{"compound": "reaction ZrCpCl2* + AlH3Cl* → ZrHCpCl2* + AlH2Cl* on Al-terminated D023-ZrAl3(110)", "method": "optB88-vdW//rev-vdW-DF2", "remark": "the same calculation in rev-vdW-DF2 missed its lab check", "activation barrier from the separately adsorbed reactants [eV]": 1.00}
{"compound": "reaction Ru(Me-amd)2(CO)2* + H* → Ru(Me-amd)(CO)2* + HMe-amd* on Ru(0001)", "system": "HMe-amd: N,N'-dimethylacetamidine, Me-amd: N,N'-dimethylacetamidinate", "method": "r2SCAN+rVV10//rev-vdW-DF2", "remark": "the same calculation in rev-vdW-DF2 missed its lab check; the saddle is only one stage's, and another may be higher; the barrier may be far too high, as the path may not begin at the reactant's lowest pose; DFT didn't follow the whole path", "activation barrier from the separately adsorbed reactants [eV]": 2.10}
{"compound": "Langmuir–Hinshelwood step IrF6* + H* → IrF5* + HF* on the (211) surface of Ir precovered with 5.5 H per nm²", "system": "lateral cell area: 1.09 nm²", "method": "optB88-vdW//rev-vdW-DF2", "remark": "the same calculation in rev-vdW-DF2 missed its lab check on clean surfaces' barriers; only an estimate, as no saddle converged", "activation barrier from the separately adsorbed reactants [eV]": 0.86}
{"compound": "Langmuir–Hinshelwood step MoCl5* + Zn* → MoCl4* + ZnCl* on the (110) surface of Mo precovered with 14.3 Zn per nm²", "system": "lateral cell area: 1.12 nm²", "method": "r2SCAN+rVV10//rev-vdW-DF2", "remark": "the same calculation in rev-vdW-DF2 missed its lab check on clean surfaces' barriers; close to its periodic image, so may depend on the cell's size; the path may rise further; only an estimate, as no saddle converged", "activation barrier from the separately adsorbed reactants [eV]": 0.31}